Calculated properties

AlB4P5 in Cm, neutral boron vacancy defect (v_B) (site 2 of 4), 30-atom cell, chemical potentials of the pure elements; PW91 (remark: doubtful: it includes the strain energy of another functional's geometry); formation enthalpy 2.92 eV
Sr2TiNbO6 in Fm-3m, neutral oxygen vacancy defect (v_O), 30-atom cell, chemical potentials of the pure elements; SevenNet-0 (machine-learned potential); formation enthalpy 5.71 eV
In3GaAs2Sb2 in R3m, neutral indium vacancy defect (v_In) (next to 3 As and 1 Sb), 32-atom cell, chemical potentials of the pure elements; MACE-MPA-0 (machine-learned potential); formation enthalpy 1.59 eV
HfNbCN in R3m, neutral boron interstitial (B_i), 28-atom cell, chemical potentials of the pure elements; LAK (remark: doubtful: it includes the strain energy of another functional's geometry); formation enthalpy 4.33 eV
zhangpeishanite (BaFCl), neutral chlorine vacancy defect (v_Cl), 24-atom cell, chemical potentials of the pure elements; DFT-PBE (remark: doubtful: it includes the strain energy of another functional's geometry); formation enthalpy 5.37 eV
NbPS in Immm, neutral sulfur on the phosphorus site (S_P), 30-atom cell, chemical potentials of the pure elements; DFT-PBEsol (remark: doubtful: it includes the strain energy of another functional's geometry); formation enthalpy 0.18 eV
Ga5AlSb6 in P2, neutral aluminum on the antimony site (Al_Sb) (next to 1 Al and 3 Ga), 24-atom cell, chemical potentials of the pure elements; PET-OMAD-S (machine-learned potential); formation enthalpy 1.78 eV
NaCd3 in Fm-3m, neutral cadmium vacancy defect (v_Cd) (next to 8 Cd), 32-atom supercell, Cd-rich conditions; SevenNet-0 (machine-learned potential); formation enthalpy 0.63 eV
GeSb2Se2Te2 in R3m, neutral lithium interstitial (Li_i), 28-atom cell, chemical potentials of the pure elements; SevenNet-0 (machine-learned potential) (remark: doubtful: it includes the strain energy of another functional's geometry); formation enthalpy -1.27 eV
SnZnSe2 in R3m, neutral tin vacancy defect (v_Sn), 28-atom cell, chemical potentials of the pure elements; DFT (LDA) (remark: doubtful: it includes the strain energy of another functional's geometry); formation enthalpy 1.69 eV
InGaAlAs3 in P3m1, neutral indium on the arsenic site (In_As) (next to 1 Al and 3 In), 24-atom cell, chemical potentials of the pure elements; DFT-PBE (remark: doubtful); formation enthalpy 2.05 eV
Zr2Ti3N5 in C2/m, neutral Zr-on-Ti antisite (site 1 of 2), 30-atom cell, from the pure elements; MACE-MPA-0 (machine-learned potential); formation enthalpy 0.19 eV